First-principles data

ThPd5Cu2 (I4/mmm); r2SCAN; ρλ along the worst axis: 43.4 ×10⁻¹⁶ Ω m²
Ag5Al2 (#2); r2SCAN; ρλ along the worst axis: 11.3 ×10⁻¹⁶ Ω m²
Ag4La5Pd (#123); r2SCAN; ρλ along the worst axis: 15.4 ×10⁻¹⁶ Ω m²
FeMn2 (#139); r2SCAN; ρλ along the worst axis: 13.5 ×10⁻¹⁶ Ω m²